Computed values

Compound  Symmetry  Theory  Volume [Å³/atom]
Mg2NiCu3  R-3m  LDA  13.1